First-principles data

## tetragonal Ti3CrPt12 in P4/mmm, tetragonal
DFT (r2SCAN) results
elastic modulus c11: 357 GPa
elastic modulus c12: 197 GPa
elastic modulus c13: 194 GPa
elastic modulus c33: 355 GPa
elastic modulus c44: 133 GPa
elastic modulus c66: 140 GPa

## monoclinic KV(CO3)(PO4) in P21, monoclinic
r2SCAN+U results
net spin moment: 0.1 μB per atom

## Y3Mg3Cu2Zn in P-62m
DFT (r2SCAN) results
ΔEf: -0.2 eV atom⁻¹

## monoclinic Ba2SrSn2Sb4 in C2/m, monoclinic
r2SCAN+rVV10 results
5p orbital population per Ba atom (occupied states): 6.0
DOS-weighted average of E − EF over occupied Ba 5p states: -14.49 eV
5s orbital population per Sn atom (occupied states): 1.7
DOS-weighted average of E − EF over occupied Sn 5s states: -7.22 eV
5p orbital population per Sn atom (occupied states): 2.5
5s orbital population per Sb atom (occupied states): 1.7

## monoclinic CaAsP in Pm, monoclinic
DFT (r2SCAN) results
shortest As–P bond length: 2.38 Å
shortest Ca–As bond length: 2.98 Å
shortest Ca–P bond length: 3.01 Å

## La2CuFeO6 in C2/m
hybrid DFT (HSE06) results
calculated lowest direct bandgap: 1.87 eV

## triclinic C8H30N4O24Sc2 in P-1, triclinic
r2SCAN + spin-orbit coupling results
valence-band spin splitting: 0.00 meV
valence-band spin-splitting strength αv: 0.00 eV Å
spin-splitting energy ΔE (CB): 0.00 meV
spin-splitting coefficient αCB: 0.00 eV Å

## tetragonal YbPdP in I41md, tetragonal
DFT (r2SCAN) results
net spin moment: 0.0 μB per atom